Calculated properties

(Ba, Hf) co-substituted perovskite CaTiO3 (2 Ba on Ca sites and 2 Hf on Ti sites per 8 formula units), one quasirandom cell, free-standing (stress-free), SG Cc (No. 9) / r²SCAN+rVV10 (remark: not checked against measurements) / mean bond length of Ba 2.788 Å / shortest bond of Ba 2.573 Å / effective coordination number of Ba 10.5 / largest displacement of Ba from its ideal site 0.08 Å / mean bond length of Ca 2.493 Å / shortest bond of Ca 2.315 Å
perovskite BaTiO3 with 1 In substituting for Ti and 1 H interstitial per 8 formula units, lowest-energy configuration found, zero stress, space group P1 / r²SCAN+rVV10 (remark: not checked against measurements) / mean bond length of Ba 2.856 Å / shortest bond of Ba 2.718 Å / effective coordination number of Ba 11.8 / largest displacement of Ba from its ideal site 0.20 Å / mean bond length of Ti 1.931 Å / shortest bond of Ti 1.823 Å